Computed values

A 2D sheet of ZrS<sub>2</sub> was studied in PBE (remark: without LO-TO splitting), where its maximum zone-center phonon frequency (no LO-TO splitting) equals 333 cm^-1.

Ce<sub>2</sub>RuAlO<sub>6</sub> (P4/mmm) was studied in PBEsol, where its volume per atom equals 11.1 Å3/atom.